DFT results

Calculations on Ti<sub>4</sub>H<sub>5</sub> (space group P-42m) (-3% (001) biaxial strain) with SCAN yield a D(E) averaged from about 0.2 eV below to about 0.2 eV above E<sub>F</sub> of 0.535 states/eV per atom.
With DFT (r2SCAN), we obtain for Fe (space group Fm-3m) (+3% (110) biaxial strain) a D(E) averaged from about 0.2 eV below to about 0.2 eV above E<sub>F</sub> of 0.771 states/eV per atom, an average Fermi velocity of 4.196 10⁵ m/s, a spin polarization near E<sub>F</sub> of -68.06 % and a maximum site-projected spin moment of 2.692 μ_B. As measured, unstrained Fe (fcc, Fm-3m) has an ordered moment of 0.7 μB (for Fe, metastable fcc phase).
Calculations on Sr<sub>2</sub>HfMnO<sub>6</sub> (space group P4/mmm) (+4.5% strain along [100], no Poisson relaxation) with DFT (PBEsol) (remark: not the ground state; doubtful) yield a D(E) averaged from about 0.2 eV below to about 0.2 eV above E<sub>F</sub> of 0.210 states/eV per atom and a spin polarization near E<sub>F</sub> of 82.89 %.
Calculations on Ti<sub>3</sub>Zn (space group Pmm2) (+1.5% (001) biaxial strain) with DFT (r2SCAN) yield a D(E) averaged from about 0.2 eV below to about 0.2 eV above E<sub>F</sub> of 0.899 states/eV per atom and an average Fermi velocity of 1.548 10⁵ m/s.